Computed values

* aluminium oxyfluoride (space group Fddd, #70): r2SCAN ρ 3.93 g/cc, cohesive energy of the solid 5.83 eV atom⁻¹
* Sb in Cu at 380 °C and −0.8 GPa: PBEsol (remark: positive pressure is hydrostatic tension) impurity–vacancy exchange barrier 0.457 eV, solute relaxation volume (ΔV_rel) 10.9 Å3, attempt frequency 3.22 THz
* titanium nitride fluoride (space group R-3m, #166): r2SCAN+rVV10 ρ 4.06 g/cc, energy above the lowest-energy combination of other phases 160 meV atom⁻¹, cohesive energy of the solid 5.95 eV atom⁻¹
* ThPt3B (space group P4mm, #99), (111) face: r2SCAN+rVV10 surface energy σ 1.64 J/m2
* BaLa2C6 (space group Fmmm): the learned potential PET-MAD, at its own relaxed structure and not DFT's equilibrium volume predicted by a machine-learned interatomic potential 19.27 Å3/atom, E_f (MLIP energies, MLIP-relaxed geometries) -0.265 eV atom⁻¹, machine-learned force field energy above the hull of competing phases at MLFF-optimised geometries -6 meV atom⁻¹
* La2ThGe2 (space group P4/mbm, #127), (100) face: r2SCAN electron work function 2.95 eV
* LiGaGeO4 (space group P4_122, #91), (110) face: band alignment in G0W0 (on r2SCAN's bands) E_vac − E_VBM at the G0W0 level 8.46 eV, E_vac − E_CBM (G0W0, most stable face) 2.71 eV
* H3CO-Si(NH)-CH2-Si-H dimer configuration: PBE strain and steric energy penalty 1.29 eV per dimer, IE 3.41 eV
* cubic iron monogermanide: r2SCAN ρ 8.10 g/cc, energy above the lowest-energy combination of other phases 164 meV atom⁻¹, cohesive energy of the solid 4.16 eV atom⁻¹, N(E_F) 0.30 per eV per atom
* PrPt3B (space group P4mm, #99), (111) face: learned potential, on a structure that it relaxed and DFT didn't adsorption energy of atomic carbon with the structure optimized and evaluated by a machine-learning potential 2.28 eV, ΔE_ads of CH3 (ML potential for both geometry optimisation and energy) 0.46 eV, ΔE_ads(C) − ΔE_ads(CH3) (MLIP energies, MLIP-relaxed geometry) 1.83 eV
* La2Th3N4 (space group R-3m): r2SCAN net magnetization 0.14 Bohr magnetons per atom
* BaGaO(BO3) (space group C2/c): r2SCAN net magnetization 0.00 Bohr magnetons per atom
* WN (space group Pm-3m): r2SCAN enthalpy of formation -0.48 eV atom⁻¹; vs observed: WN (phase not stated): formation enthalpy -24 kJ/mol
* Li2MgCl4 (space group Cmmm): DD-RSH-CAM calculated DD-RSH-CAM E_g(min. direct) − E_g(fundamental) 0.00 eV
* Ga4As2Se3 (space group Imm2): r2SCAN+rVV10 ρ 5.15 g/cc, energy above the lowest-energy combination of other phases 8 meV atom⁻¹, cohesive energy of the solid 3.50 eV atom⁻¹
* half-Heusler LiAlSi: HSE06 calculated band gap 0.47 eV
* Er2Ru2Tl (space group Cmmm, #65): r2SCAN ρ 10.98 g/cc, energy above the lowest-energy combination of other phases 91 meV atom⁻¹, N(E_F) 0.69 per eV per atom
* MgCu2-type SmRu2, (111) face: RPBE (remark: on (111), nearest to Ru) dissociation barrier of adsorbed N2 (RPBE) 0.74 eV, final-state energy E_FS for N2 dissociation (adjacent fragments, RPBE) -0.65 eV
* RbCaAs (space group P4/nmm, #129): r2SCAN+rVV10 ρ 3.23 g/cc, energy above the lowest-energy combination of other phases -90 meV atom⁻¹, cohesive energy of the solid 3.08 eV atom⁻¹
* nickel digermanide (space group Fm-3m, #225): r2SCAN+rVV10 net magnetization 0.00 Bohr magnetons per atom
* SmNiBi2 (space group P4/nmm): r2SCAN ρ 8.60 g/cc, energy above the lowest-energy combination of other phases 278 meV atom⁻¹, N(E_F) 0.39 per eV per atom
* K2CuRhCl6 (space group C2/m): rev-vdW-DF2 volume per atom 24.0 Å3/atom
* LaYF6 (space group P-6, #174): PBEsol, at the ground state's structure estimated E_C − E_5d(Ce³⁺) 0.81 eV
* LaRu2B2 (space group Fddd, #70), (111) face: PBE electron work function 2.92 eV